DFT results

r2SCAN run on Si: the Si(001) surface with 1 Ge and 3 H added, structure a36ece finished: energy from the start = -0.37 eV